Calculated properties

Task: estimate the r2SCAN meta-GGA result for a (010)-oriented Mg27Cd8SnTe36 surface (Pm, no. 6).
Answer: specific surface energy 0.3 J m⁻²

Q: What does r2SCAN meta-GGA give for a (210)-oriented GeSi4C5 surface (I-4, no. 82)?
A: The specific surface energy is 3.1 J m⁻².

Q: What does r2SCAN meta-GGA give for a (101)-oriented Cd2OS surface (I-42d, no. 122)?
A: The specific surface energy is 0.7 J m⁻².

Q: What does r2SCAN meta-GGA give for the (0001) surface of Y3Zr2Sn3 (P63/mcm)?
A: The specific surface energy is 1.3 J m⁻².

Task: estimate the r2SCAN meta-GGA result for a (011)-oriented defect pyrochlore CsTaTeO6 surface (Imma, no. 74) (remark: may be polar).
Answer: specific surface energy 1.5 J m⁻²

Task: estimate the r2SCAN meta-GGA result for the (010) surface of MgCdAs4 (F222).
Answer: specific surface energy 0.6 J m⁻²

Q: What does r2SCAN meta-GGA give for a (051)-oriented Co2Ni surface (Immm, no. 71)?
A: The specific surface energy is 2.5 J m⁻².

Q: What does r2SCAN+rVV10 give for the (011) surface of NaPtGa2 (Pnma)?
A: The specific surface energy is 0.9 J m⁻².

Task: estimate the r2SCAN meta-GGA result for a (10-10)-oriented HfTiTaC2N surface (P63mc, no. 186).
Answer: specific surface energy 2.4 J m⁻²

Task: estimate the GGA-PBEsol result for a (11-20)-oriented Ac3Mg3Ni2Zn surface (P-62m, no. 189) (different cut, spin-unpolarized).
Answer: specific surface energy 0.9 J m⁻²

Q: What does r2SCAN+rVV10 give for a (110)-oriented Li2H4TeO6 surface (C2/m, no. 12)?
A: The specific surface energy is 0.5 J m⁻².

Q: What does r2SCAN meta-GGA give for a (011)-oriented Nb3Co2NiSi3 surface (Pnma, no. 62)?
A: The specific surface energy is 2.6 J m⁻².

Q: What does r2SCAN+rVV10 give for a (20-1)-oriented Tl6HgMoP8O16F16 surface (C2/m, no. 12) (remark: perhaps lowered by a distortion)?
A: The specific surface energy is 0.3 J m⁻².

When TiO2 (anatase, I41/amd) is measured, the mean surface energy is 0.74 J/m² (anhydrous surface).
Task: estimate the r2SCAN meta-GGA result for the (101) surface of anatase TiO2 (I41/amd).
Answer: specific surface energy 0.7 J m⁻²

Q: What does r2SCAN meta-GGA give for a (110)-oriented Ag20Bi3RhF32 surface (I-42m, no. 121)?
A: The specific surface energy is 0.3 J m⁻².

Task: estimate the GGA-PBEsol result for a (11-23)-oriented C14 W2Co3Si surface (nonmagnetic calculation).
Answer: specific surface energy 3.4 J m⁻²

Q: What does r2SCAN+rVV10 give for the (101) surface of LaReO4(CO3) (P21)?
A: The specific surface energy is 0.5 J m⁻².

Q: What does r2SCAN+rVV10 give for a (001)-oriented GaAl3Te6 surface (Pm, no. 6)?
A: The specific surface energy is 0.1 J m⁻².

Task: estimate the r2SCAN meta-GGA result for a (011)-oriented Co2SiP surface (P21/m, no. 11) (nonmagnetic calculation).
Answer: specific surface energy 1.9 J m⁻²

Q: What does r2SCAN meta-GGA give for a (001)-oriented BaSc2O surface (P-4m2, no. 115)?
A: The specific surface energy is 0.2 J m⁻².

Q: What does r2SCAN+rVV10 give for a (012)-oriented (N2O)(SO2F2)2 surface (P1, no. 1)?
A: The specific surface energy is 0.1 J m⁻².

Task: estimate the r2SCAN+U+rVV10 result for a (11-20)-oriented Ti2Ge2F15 surface (P3, no. 143) (remark: perhaps lowered by a distortion).
Answer: specific surface energy 0.2 J m⁻²

Q: What does r2SCAN meta-GGA give for a (100)-oriented Si5O4N4 surface (Pmc21, no. 26)?
A: The specific surface energy is 2.4 J m⁻².

Task: estimate the r2SCAN meta-GGA result for a (101)-oriented BaCuGe surface (Pnma, no. 62).
Answer: specific surface energy 0.5 J m⁻²